Calculated properties

Crystal & Symmetry & System & Method & Mean distance to the nearest neighbour [Å] & Distance between the film's outermost nuclei [Å] & Shortest distance between two atoms [Å] \\
\hline
(100) NbMo surface & Cmmm, No. 65 & 6.4 Å thick film & PBEsol & 2.627 & 4.721 & 2.605 \\